Simulation summary

- reaction Cu(CH3CH(CH2)CH3)* + H* → Cu* + CH3CH(CH3)CH3* on Al/Cu-terminated θ-CuAl2(101): harmonic transition-state theory on rev-vdW-DF2 (remark: this method missed its lab check on barriers; the barrier may be far too high, as the path may not begin at the reactant's lowest pose; the path may not begin at the reactant's pose) log10(k_rev/s⁻¹) at 300 °C, per site at unit coverages 0.5
- the reaction MoI4* + SiI3* → MoI3* + SiI4* on Si-terminated hexagonal MoSi2(10-11): harmonic transition-state theory on r²SCAN+rVV10//rev-vdW-DF2 (remark: the same calculation in rev-vdW-DF2 missed its lab check on barriers; the surface itself rearranges) log10(k_rev/s⁻¹) at 300 °C, per site at unit coverages 5.0
- reaction Si3H8* → SiH3SiH2* + SiH3* on Ni/Si-terminated NiSi(111) precovered with 1.9 dmap per nm², 1.54 nm² cell, dmap: 1-dimethylamino-2-propoxide: harmonic transition-state theory on rev-vdW-DF2 (remark: this method missed its lab check on clean surfaces' barriers; the layer has a lower arrangement that the search missed; getting through the layer probably has a higher barrier; only an estimate, as no saddle converged) log10(k_rev/s⁻¹) at 300 °C, per site at unit coverages -3.2, log10 of the reactive uptake coefficient at 300 °C, excluding site blocking by the layer -5.7
- dissociation of adsorbed RhH(CO)4 into adsorbed Rh(CO)4 and H on Rh(111): harmonic transition-state theory on rev-vdW-DF2 (remark: this method missed its lab check on barriers; a ligand is bound by another atom than usual; it probably has a faster way to split) log10(k_rev/s⁻¹) at 300 °C, per site at unit coverages 6.0
- surface reaction NH3(ads) + Br(ads) → NH2(ads) + HBr(ads) on Mo(321) bearing 6.3 preadsorbed Br per nm², cell cross-section 1.11 nm^2: harmonic transition-state theory on optB88-vdW//rev-vdW-DF2 (remark: the same calculation in rev-vdW-DF2 missed its lab check on clean surfaces' barriers) log10(k_rev/s⁻¹) at 300 °C, per site at unit coverages 7.7
- reaction Ru(C2H5)(Cp)* → Ru(Cp)* + C2H5* on Ru(10-11): harmonic transition-state theory on optB88-vdW//rev-vdW-DF2 (remark: the same calculation in rev-vdW-DF2 missed its lab check on barriers; the barrier may be too low, as DFT didn't follow the whole path; the barrier may be far too high, as the path may not begin at the reactant's lowest pose) log10(k_rev/s⁻¹) at 300 °C, per site at unit coverages 3.6
- Ir(hfac)(CO)* dissociation to Ir(CO)* + hfac* on the (100) facet of iridium, hfac: hexafluoroacetylacetonate: harmonic transition-state theory on r²SCAN+rVV10//rev-vdW-DF2 (remark: the same calculation in rev-vdW-DF2 missed its lab check on barriers; the barrier may be too low, as DFT didn't follow the whole path) log10(k_rev/s⁻¹) at 300 °C, per site at unit coverages 5.9